Crystal, Symmetry, Case, Method, Volume [Å³ per atom]
orthorhombic HfZrZnN, Amm2, 1 + 1 superlattice, DFT (r2SCAN), 15.3